At the r2SCAN+rVV10 level, SnPbGe$_{2}$Te$_{6}$ (P312, #149) (+1% (0001) biaxial strain, out-of-plane dimension fixed) shows a density of states within about 0.2 eV of the Fermi energy of 0.268 states/eV per atom, an elastic strain energy of 1.419 meV atom⁻¹ and a mean in-plane normal stress in the tension-positive convention of 0.733 GPa.